Computed values

## CN adlayer on the Rh(100) surface, slab area 1.16 × 10⁻¹⁴ cm² per cell
RPBE//rev-vdW-DF2 results
ΔEf per adsorbate at θ = 0.9 nm⁻² (ref. CH4(g), NH3(g), H2(g)): 2.12 eV
ΔEf per adsorbate at θ = 3.4 nm⁻² (ref. CH4(g), NH3(g), H2(g)): 2.19 eV
ΔEf per adsorbate at θ = 5.2 nm⁻² (ref. CH4(g), NH3(g), H2(g)): 2.28 eV
ΔEf per adsorbate at θ = 6.9 nm⁻² (ref. CH4(g), NH3(g), H2(g)): 2.40 eV
ΔEf per adsorbate at θ = 8.6 nm⁻² (ref. CH4(g), NH3(g), H2(g)): 2.82 eV
ΔEf per adsorbate at θ = 10.3 nm⁻² (ref. CH4(g), NH3(g), H2(g)): 3.12 eV